Calculated properties

Compound	Case	Method	Remark	Initial-state In 1s core-level shift (CLS) from the mean In binding energy in the defect-free film [eV]	In 1s BE shift (initial state only, same atom, defective minus pristine) [eV]
reduced-density amorphous InGaZnO4 (ρ = 4.75 g cm⁻³)	In atom (bonded to 5 O; to 6 O without the defect; 2.14 Å from the defect) at an O vacancy (charge 0; the missing O was bonded to 1 In, 2 Ga and 1 Zn; nearest metals Ga at 1.6 Å, In at 2.1 Å, Ga at 2.2 Å, Zn at 2.5 Å and Ga at 2.9 Å)	r²SCAN	not checked against measurements; a learned potential made the glass; with the core hole its sign may differ	0.09	0.36